{"compound": "Cu(110) slab, initially bare, with Cl surface coverage of 5.6 atoms per square nanometre", "system": "0.72 nm² surface cell", "method": "r2SCAN+rVV10", "remark": "from a provisional projection", "mean Cl-Cu ICOHP for added Cl bonded to 2 Cu [eV]": -1.94, "mean ICOBI per Cl–Cu bond, added Cl with 2 Cu neighbors": 0.26}